DFT results

Cu2(PO4)(OH) (space group P21/c) | r2SCAN shifted to the HSE06 gap | refractive index n_b at 589 nm 1.77 | principal refractive index at 589 nm (12° from a) 1.83 | refractive index at 589 nm at 25° to the c axis 1.89
RbKTe (space group No. 62) | r2SCAN+rVV10 | formation enthalpy -1.23 eV per atom
YRhIn2 (space group Cmcm) | r²SCAN | L* 74 | a* value 4 | colour coordinate b* -3 | CIE 1976 a,b chroma 5
Y8CAs3S3 (space group No. 166) | r²SCAN | volume-normalized absorption cross section of a small nanosphere in water (400–700 nm) 12 μm²/μm³ | volume-normalized absorption cross section of a small nanosphere in water (700–1350 nm) 19 μm²/μm³
MgZn3 (space group No. 194) | r²SCAN | 3d orbital population per Zn atom (occupied states) 10 | occupied Zn 3d band center relative to the Fermi level -8.08 eV
CdSO3 (space group No. 148) | r²SCAN | slope of E_g versus pressure 72.7 meV/GPa | calculated bandgap volume deformation potential α_V -4.22 eV | calculated V(∂E_g^dir/∂V) -4.98 eV | B 58.0 GPa
K2ZrAs2S6 (space group P-3) | r2SCAN+rVV10 | cell volume per atom 25.4 Å³/atom
InAsO4 (space group No. 63) | r²SCAN | elastic shear modulus 45.1 GPa | Young modulus 115 GPa | transverse contraction ratio 0.27 | calculated density 5.36 g/cc | B 75.2 GPa | universal anisotropy index A^U 0.99